Calculated properties

bixbyite indium oxide, defect pair of a Zn substitutional on In and a N substitutional on O, charge +2, spin 1, on the In site with 6 O at a mean 2.19 Å, about C1 symmetry, nucleus: O with 1 N at 1.26 Å, 1.26 Å from the atom with the most spin | HSE06 | smallest-magnitude principal value of the ¹⁷O hyperfine tensor: 25.2 MHz | oxygen-17 hyperfine interaction tensor eigenvalue with the middle absolute value: -45.4 MHz | ¹⁷O principal hyperfine coupling constant (largest in magnitude): -61.7 MHz | core contribution to the ¹⁷O Fermi contact term: 42.8 MHz
cubic Y2O3 (Ia-3), N on O's site next to N on O's site, charge +3, spin 1/2, about C1 symmetry, nucleus: O with 4 Y at 2.28 to 2.31 Å, 3.66 Å from the atom with the most spin | HSE06 | smallest-magnitude principal value of the ¹⁷O hyperfine tensor: -1.37 MHz | oxygen-17 hyperfine interaction tensor eigenvalue with the middle absolute value: -1.40 MHz | ¹⁷O principal hyperfine coupling constant (largest in magnitude): -8.73 MHz | core contribution to the ¹⁷O Fermi contact term: 1.88 MHz
HZO (HfZrO₄) (Pc), defect pair of a Sr substitutional on Hf and a Sr substitutional on Hf, polar orthorhombic phase, Hf and Zr in alternate (001) planes, charge -1, spin 1/2, about C1 symmetry, nucleus: O with 1 O at 2.06 Å, 2 Hf at 2.16 to 2.28 Å and 2 Zr at 2.16 to 2.38 Å, 2.06 Å from the atom with the most spin | HSE06 (remark: this charge is never the stable one) | smallest-magnitude principal value of the ¹⁷O hyperfine tensor: -18.3 MHz | oxygen-17 hyperfine interaction tensor eigenvalue with the middle absolute value: -18.5 MHz | ¹⁷O principal hyperfine coupling constant (largest in magnitude): -200 MHz | core contribution to the ¹⁷O Fermi contact term: 51.8 MHz
ferroelectric orthorhombic hafnium oxide, defect pair of a vacancy on the O sublattice and a Si substitutional on Hf, charge -3, spin 1/2, on the O site with 3 Hf at a mean 2.10 Å, about C1 symmetry, nucleus: O with 3 Hf at 2.06 to 2.11 Å, 2.93 Å from the atom with the most spin | HSE06 (remark: the electron may be partly the host's own) | smallest-magnitude principal value of the ¹⁷O hyperfine tensor: -14.4 MHz | oxygen-17 hyperfine interaction tensor eigenvalue with the middle absolute value: -14.6 MHz | ¹⁷O principal hyperfine coupling constant (largest in magnitude): -18.7 MHz | core contribution to the ¹⁷O Fermi contact term: 0.71 MHz
IGZO (InGaZnO₄) (P2/m), defect pair of a Li substitutional on Zn and a Li substitutional on Zn, Ga and Zn ordered in rows, charge -1, spin 1/2, about Cs symmetry, nucleus: O with 1 Ga at 1.89 Å and 2 Li at 2.01 Å, with the most spin | HSE06 | smallest-magnitude principal value of the ¹⁷O hyperfine tensor: 83.3 MHz | oxygen-17 hyperfine interaction tensor eigenvalue with the middle absolute value: 85.6 MHz | ¹⁷O principal hyperfine coupling constant (largest in magnitude): -304 MHz | core contribution to the ¹⁷O Fermi contact term: 110 MHz
monoclinic zirconia, defect pair of a Ga substitutional on Zr and a C substitutional on O, charge 0, spin 1/2, on the O site with 3 Zr at a mean 2.09 Å, about C1 symmetry, nucleus: O with 3 Zr at 2.03 to 2.18 Å, 2.98 Å from the atom with the most spin | HSE06 (remark: this charge is never the stable one) | smallest-magnitude principal value of the ¹⁷O hyperfine tensor: -4.26 MHz | oxygen-17 hyperfine interaction tensor eigenvalue with the middle absolute value: -4.48 MHz | ¹⁷O principal hyperfine coupling constant (largest in magnitude): -11.7 MHz | core contribution to the ¹⁷O Fermi contact term: 1.81 MHz
magnesium oxide (MgO), Cr substitutional on Mg, charge +2, spin 1, about C2h symmetry, nucleus: O with 1 Cr at 1.92 Å and 5 Mg at 2.14 to 2.35 Å, 1.92 Å from the atom with the most spin, mean of 4 alike | HSE06 | smallest-magnitude principal value of the ¹⁷O hyperfine tensor: 4.60 MHz | oxygen-17 hyperfine interaction tensor eigenvalue with the middle absolute value: 4.81 MHz | ¹⁷O principal hyperfine coupling constant (largest in magnitude): -6.90 MHz | core contribution to the ¹⁷O Fermi contact term: -1.16 MHz
low quartz (silica), Bi substitutional on Si, charge 0, spin 1/2, about C1 symmetry, nucleus: O with 1 Si at 1.62 Å and 1 Bi at 2.11 Å, with the most spin | HSE06 | smallest-magnitude principal value of the ¹⁷O hyperfine tensor: -25.1 MHz | oxygen-17 hyperfine interaction tensor eigenvalue with the middle absolute value: -25.7 MHz | ¹⁷O principal hyperfine coupling constant (largest in magnitude): -182 MHz | core contribution to the ¹⁷O Fermi contact term: 43.7 MHz
gallium phosphide (GaP), defect pair of a S substitutional on P and an O substitutional on P, charge +1, spin 1/2, about Cs symmetry, nucleus: O with 3 Ga at 2.00 to 2.01 Å, part of the defect, 2.84 Å from the atom with the most spin | HSE06 (remark: this charge is never the stable one) | smallest-magnitude principal value of the ¹⁷O hyperfine tensor: -125 MHz | oxygen-17 hyperfine interaction tensor eigenvalue with the middle absolute value: -125 MHz | ¹⁷O principal hyperfine coupling constant (largest in magnitude): -153 MHz | core contribution to the ¹⁷O Fermi contact term: 5.16 MHz
rutile germanium dioxide (P4₂/mnm), Cd substitutional on Ge, charge 0, spin 1, about D2h symmetry, nucleus: O with 3 Ge at 1.87 to 1.91 Å, 4.44 Å from the atom with the most spin, mean of 8 alike | HSE06 | smallest-magnitude principal value of the ¹⁷O hyperfine tensor: 0.64 MHz | oxygen-17 hyperfine interaction tensor eigenvalue with the middle absolute value: 0.78 MHz | ¹⁷O principal hyperfine coupling constant (largest in magnitude): -4.67 MHz | core contribution to the ¹⁷O Fermi contact term: 1.38 MHz
A-type lanthanum oxide, Sc substitutional on La, charge +1, spin 1/2, about Cs symmetry, nucleus: O with 4 La at 2.38 to 2.46 Å, 3.0 Å from the atom with the most spin, mean of 2 alike | HSE06 | smallest-magnitude principal value of the ¹⁷O hyperfine tensor: 1.34 MHz | oxygen-17 hyperfine interaction tensor eigenvalue with the middle absolute value: 1.40 MHz | ¹⁷O principal hyperfine coupling constant (largest in magnitude): -9.70 MHz | core contribution to the ¹⁷O Fermi contact term: 2.98 MHz
HfSiO4 (I41/amd), Si on Hf's site next to Si on Hf's site, charge +2, spin 1, about C1 symmetry, nucleus: O with 1 Si at 1.63 Å and 2 Hf at 2.12 to 2.33 Å, 4.45 Å from the atom with the most spin | HSE06 | smallest-magnitude principal value of the ¹⁷O hyperfine tensor: -0.42 MHz | oxygen-17 hyperfine interaction tensor eigenvalue with the middle absolute value: -0.56 MHz | ¹⁷O principal hyperfine coupling constant (largest in magnitude): -16.0 MHz | core contribution to the ¹⁷O Fermi contact term: 4.20 MHz
alpha-alumina (R3̄c), Os substitutional on Al, charge +1, spin 1, about C1 symmetry, nucleus: O with 3 Al at 1.88 to 2.07 Å and 1 Os at 2.00 Å, 2.0 Å from the atom with the most spin | HSE06 (remark: not fully relaxed) | smallest-magnitude principal value of the ¹⁷O hyperfine tensor: 0.46 MHz | oxygen-17 hyperfine interaction tensor eigenvalue with the middle absolute value: 1.89 MHz | ¹⁷O principal hyperfine coupling constant (largest in magnitude): -11.7 MHz | core contribution to the ¹⁷O Fermi contact term: 2.43 MHz
zinc oxide (ZnO), Bi substitutional on Zn, charge +2, spin 1/2, about C3v symmetry, nucleus: O with 3 Zn at 2.05 to 2.08 Å and 1 Bi at 2.10 Å, with the most spin, mean of 3 alike | HSE06 | smallest-magnitude principal value of the ¹⁷O hyperfine tensor: -29.6 MHz | oxygen-17 hyperfine interaction tensor eigenvalue with the middle absolute value: -30.0 MHz | ¹⁷O principal hyperfine coupling constant (largest in magnitude): -132 MHz | core contribution to the ¹⁷O Fermi contact term: 28.4 MHz
beta-gallium oxide (C2/m), defect pair of a vacancy on the O sublattice and a Ca substitutional on Ga, charge 0, spin 1/2, on the O site with 3 Ga at a mean 1.91 Å and the Ga site with 6 O at a mean 2.00 Å, about C1 symmetry, nucleus: O with 3 Ga at 1.83 to 1.95 Å, 1.83 Å from the atom with the most spin | HSE06 (remark: this charge is never the stable one) | smallest-magnitude principal value of the ¹⁷O hyperfine tensor: -38.3 MHz | oxygen-17 hyperfine interaction tensor eigenvalue with the middle absolute value: -38.9 MHz | ¹⁷O principal hyperfine coupling constant (largest in magnitude): -71.2 MHz | core contribution to the ¹⁷O Fermi contact term: 8.06 MHz
rutile (titanium dioxide), W substitutional on Ti, charge 0, spin 1, about Cs symmetry, nucleus: O with 2 Ti at 1.95 to 2.00 Å and 1 W at 1.99 Å, 4.6 Å from the atom with the most spin, mean of 2 alike | HSE06 | smallest-magnitude principal value of the ¹⁷O hyperfine tensor: 4.57 MHz | oxygen-17 hyperfine interaction tensor eigenvalue with the middle absolute value: -4.72 MHz | ¹⁷O principal hyperfine coupling constant (largest in magnitude): 4.77 MHz | core contribution to the ¹⁷O Fermi contact term: 1.15 MHz
zircon-type ZrSiO₄, defect pair of an interstitial H atom and a F substitutional on O, charge +1, spin 1/2, about C1 symmetry, nucleus: O with 1 Si at 1.61 Å and 2 Zr at 2.20 to 2.23 Å, 2.2 Å from the atom with the most spin | HSE06 (remark: this charge is never the stable one) | smallest-magnitude principal value of the ¹⁷O hyperfine tensor: -2.76 MHz | oxygen-17 hyperfine interaction tensor eigenvalue with the middle absolute value: 5.19 MHz | ¹⁷O principal hyperfine coupling constant (largest in magnitude): 5.68 MHz | core contribution to the ¹⁷O Fermi contact term: 1.26 MHz
rutile tin dioxide, Ru substitutional on Sn, charge 0, spin 1, about D2h symmetry, nucleus: O with 3 Sn at 2.05 to 2.06 Å, 3.81 Å from the atom with the most spin, mean of 4 alike | HSE06 | smallest-magnitude principal value of the ¹⁷O hyperfine tensor: -0.39 MHz | oxygen-17 hyperfine interaction tensor eigenvalue with the middle absolute value: -0.63 MHz | ¹⁷O principal hyperfine coupling constant (largest in magnitude): -1.52 MHz | core contribution to the ¹⁷O Fermi contact term: 0.10 MHz
tetragonal SrTiO3 (I4/mcm), Ir on Ti's site, charge +1, spin 1, about C1 symmetry, nucleus: O with 1 Ti at 1.94 Å, 1 Ir at 1.98 Å and 2 Sr at 2.72 to 2.74 Å, 1.98 Å from the atom with the most spin | HSE06 (remark: some of the distortion may be the host's own) | smallest-magnitude principal value of the ¹⁷O hyperfine tensor: 2.67 MHz | oxygen-17 hyperfine interaction tensor eigenvalue with the middle absolute value: 3.44 MHz | ¹⁷O principal hyperfine coupling constant (largest in magnitude): -8.37 MHz | core contribution to the ¹⁷O Fermi contact term: 2.44 MHz